crystal, space group, system, method, remark, result
strontium hexaferrite (Fe12O19Sr), -, "neutral oxygen vacancy (site 5 of 5), supercell of 64 atoms", HSE03, "doubtful: the run may have ended in a false, metastable or unconverged electronic or spin state", total spin magnetic moment of the cell 114 Bohr magnetons; maximum spin magnetic moment on a single atom 4.201 Bohr magnetons
CsMo2O8V, P-3m1, "(10-10) surface, 14.7 Å thin film", HISS, -, calculated E_gap 2.97 eV
As4Ca2Ni3Pd, P-4m2, "gold substitutional on palladium, substitution level 1/4", AM05, -, density of states within about 0.4 eV of the Fermi energy 0.527 states/eV per atom
Br2CdO2Sn2, C2/m, -, r2SCAN+rVV10, -, conduction-band effective mass 0.44 m_e